Calculated properties

[r²SCAN+rVV10, against HSE06's band edges] YMg2SbN4 (P2/c), Zn on Y's site (remark: with a trapped carrier that spread in a larger cell): Zn acceptor binding energy measured from the VBM = 0.27 eV, depth ΔE of the deepest defect level from the closer of Ec and Ev = 0.27 eV